{"compound": "Sr2IrAl2", "space_group": "R-3m, rhombohedral", "method": "r2SCAN", "DOS at the Fermi level (SOC included) [per eV per atom]": 0.63}
{"compound": "CaIr2In7", "space_group": "I4/mmm", "method": "r2SCAN", "DOS at the Fermi level (SOC included) [per eV per atom]": 0.52}
{"compound": "Sr3Ca4Au4", "space_group": "Immm, orthorhombic", "method": "r2SCAN", "DOS at the Fermi level (SOC included) [per eV per atom]": 0.73}
{"compound": "TlHgInF2", "space_group": "P2_1/m, monoclinic", "method": "r2SCAN+rVV10", "DOS at the Fermi level (SOC included) [per eV per atom]": 0.012}